Simulation summary

HSEsol run on monoclinic NaLi₆Pb₈Cl₂₄ in C2, #5 finished: calculated band gap with SOC = 1.45 eV, energy relative to competing phases = 66 meV/atom